| Crystal | Space group | Case | Theory | Remark | Result |
|---|---|---|---|---|---|
| TaNi3 | R-3m | (0001) surface, 12.8 Å film | r²SCAN | - | mean density of states in a window of roughly ±0.2 eV centred on E_F 0.398 states/eV per atom |
| Al6As5Se | C2/m | - | HISS | - | mean density of states in a window of roughly ±0.4 eV centred on E_F 0.126 states/eV per atom |
| Ca3PdIn3Ge2 | P-62m | (10-10) surface, 6.3 Å film | r2SCAN+SOC | - | mean density of states in a window of roughly ±0.2 eV centred on E_F 0.816 states/eV per atom |
| HfTa3Nb2N6 | P3m1 | Hf_{Ta}^× (site 3 of 3), 48-site supercell | HSE06 | - | mean density of states in a window of roughly ±0.4 eV centred on E_F 0.150 states/eV per atom |
| In2SeS | P63mc | sheet, 1 layer | HSE06+D3 | - | calculated lowest direct band-gap energy E_dir 2.584 eV; m_h* (harmonic average over directions) 3.603 m_0 |
| Pt2Sn5 | - | (10-11) film, about 8 Å thick, with Pb for the outermost Sn | PBEsol | - | calculated E_gap 0.00 eV |
| Hg6SSe5 | P1 | Br_{Se} (site 5 of 5), on 1 of 10 sublattice sites | PET-OMat-S+D3(BJ) (machine-learned potential) | - | energy of substitution -0.62 eV |
| Sr2SnO4 | P42/ncm | S substituting for O (site 2 of 3), 1 in 16 | SevenNet-l3i5 (machine-learned potential) | - | energy of substitution 3.39 eV |
| Pd3Se2 | Cmcm | (100) surface, 5.4 Å film | vdW-DF-C09 | doubtful | mean density of states in a window of roughly ±0.2 eV centred on E_F 0.466 states/eV per atom |
| Na4TlI5 (001) | Immm | t_film = 11.5 Å | WC | - | calculated E_gap 2.98 eV |
| IrSnSe | P21/c | In_{Sn}, on 1 of 12 sublattice sites | LDA | doubtful: it includes the strain energy of another functional's geometry | energy of substitution 0.80 eV |
| TiMo3 | - | (010) film, about 9 Å thick ({110} on the underlying cubic axes) | rev-vdW-DF2 | - | mean density of states in a window of roughly ±0.2 eV centred on E_F 1.001 states/eV per atom |